formula, symmetry, system, functional, remark, calculated band gap [eV], measured
CHfNNb, P4/mmm, -, GGA-PBEsol, -, 0.00, -
Rh2CuV, Fm-3m, -, HSE, -, 0.00, -
CaSr2InO, P4/mmm, -, HSE, -, 0.00, -
GaO4ScZn, R3m, -, GGA-PBEsol, -, 2.37, -
AlPtTi, P63/mmc, -, GGA-PBEsol, -, 0.00, -
MgCd4O5, I4/m, -, HSE, -, 1.34, -
2H-CrS2, P63/mmc, shear strain of +3.6% between the [11-20] and [0001] directions, HSE06+D3, -, 1.29, -
BCNa, P63/mmc, "biaxial ε∥ = +3%, (0001) plane", r²SCAN, -, 1.49, -
Cl6Cs2LiSb, Fm-3m, -, DD-r2SCANH, -, 4.94, -
Al4Cu2Rh, Cmmm, -, HSE, -, 0.00, -
HNTi, F-43m, -, B1WC, -, 1.28, -
Cr3S6V, R-3, -, GAM, not the ground state; doubtful: the gap is so narrow that the bands may be crossed or inverted, 0.06, -
MgSe2Zn, P3m1, -, HSE, -, 2.75, -
Al3As4B3Sb2, P3m1, -, HISS+SOC, -, 0.00, -
In5GaTe4, C2/m, -, r²SCAN, -, 0.00, -
AlCa2O6Sb, C2/m, -, HSE, -, 5.04, -
HfP2V3, I4mm, "biaxial ε∥ = -1.5%, (110) plane", PBEsol+DMFT, -, 0.00, -
FeSi2, Fm-3m, "biaxial ε∥ = +1%, (111) plane", GW (G0W0@PBE), -, 0.00, "unstrained FeSi2 (β, Cmce): band gap 0.85 eV (direct)"
GeSe4Si3Ti4, I-42m, cell parameters taken from Ti4Si3GeTe4, AM05, -, 0.00, -
Ag2CaCl4, C2/m, -, evGW0@r2SCAN, -, 4.78, -
Ga2Al2P3As, R3m, -, HSE, -, 2.10, -
As2CdMgP2Sn2, P1, +3% axial strain along [100] at fixed cross-section, TASK, -, 1.35, -
AlInN4Sc2, P3m1, cell parameters taken from Sc2GaAlN4, DD-PBE0, -, 3.35, -
InGaAl2P2Sb2, P2, -, r²SCAN, -, 0.67, -
AgAlSc2, Cmcm, -, r²SCAN, -, 0.00, -
AgLiO4Sr2, P4/mmm, -3% strain applied along the [001] axis, HSE, -, 2.36, -
BaGa3Pd, I4mm, -, optB88-vdW, -, 0.00, -
BaCaHf2O6, Imm2, cell parameters taken from SrCaHf2O6, DD-PBE0, -, 6.36, -
C2CdMgN4, R-3m, (1+1) SL, HSE, -, 4.27, -
Al4CuNiRh6, I4/mmm, "biaxial ε∥ = -1.5%, (100) plane", HSE, -, 0.00, -
Au3Zn2, I4/mmm, -, LDA, -, 0.00, -
C4MoTi3, R-3m, -, HSE12+SOC, -, 0.00, -